DFT results

Q: What does DD-PBE0 on HSE06 geometries give for the point defect B_i in diamond cubic silicon (charge 0, spin 1/2, about Cs symmetry, nucleus: Si with 4 Si at 2.34 to 2.35 Å, 3.48 Å from the atom with the most spin, mean of 2 alike) (remark: this charge is never the stable one; the isotropic part lacks core polarization)?
A: The ²⁹Si a_iso is -24.0 MHz and the anisotropic part b of the silicon-29 hyperfine interaction (where A∥ = a + 2b) is -3.00 MHz.

Q: What does PBEsol on HSE06 geometries give for the point defect As_Si in β-silicon nitride (charge 0, spin 1/2, about Cs symmetry, nucleus: Si with 4 N at 1.73 Å, 3.13 Å from the atom with the most spin) (remark: this charge is never the stable one; the isotropic part lacks core polarization)?
A: The ²⁹Si a_iso is -18.1 MHz and the anisotropic part b of the silicon-29 hyperfine interaction (where A∥ = a + 2b) is -1.38 MHz.

Q: What does DD-PBE0 on HSE06 geometries give for As on Si's site next to a vacancy of Si in 4H-SiC in P63mc (4H polytype, charge -1, spin 1, on the quasi-cubic site of Si and the quasi-cubic site of Si, about C1 symmetry, nucleus: Si with 4 C at 1.83 to 1.90 Å, 1.83 Å from the atom with the most spin, the lower in isotropic coupling's size of 2 such) (remark: the isotropic part lacks core polarization)?
A: The ²⁹Si a_iso is 14.6 MHz and the anisotropic part b of the silicon-29 hyperfine interaction (where A∥ = a + 2b) is 0.19 MHz.

Task: estimate the r2SCAN on HSE06 geometries result for the (Ge_Si + O_i) complex in alpha-quartz silica in P3_221 (charge -1, spin 1/2, about C1 symmetry, nucleus: Si with 4 O at 1.60 to 1.62 Å, 4.25 Å from the atom with the most spin) (remark: the isotropic part lacks core polarization).
Answer: ²⁹Si a_iso 2.00 MHz and anisotropic part b of the silicon-29 hyperfine interaction (where A∥ = a + 2b) -0.08 MHz